Crystal; Case; Theory; Remark; Binding energy (positive if bound) relative to interstitial H 5.3 Å into the GaN (Fermi level at the VBM of GaN) [eV]; Binding energy (positive if bound) relative to interstitial H 5.3 Å into the GaN (Fermi level at mid-gap of GaN) [eV]; Binding energy (positive if bound) relative to interstitial H 5.3 Å into the GaN (Fermi level at the CBM of GaN) [eV]
C on N's site with added H near the interface of pseudomorphic Al0.25Ga0.75N on GaN(0001); 4.2 Å into the GaN from interface 1, the Ga face, (0001), of GaN against Al0.25Ga0.75N; HSE06; "one site in one model; not checked against measurements"; 0.24; 1.18; 0.50